Calculations on monoclinic Er₂Co₃Si₅ (erbium cobalt silicide) (space group C2/c) with DFT-r2SCAN yield an electronic density of states at the Fermi level N(EF) of 0.37 per eV per atom.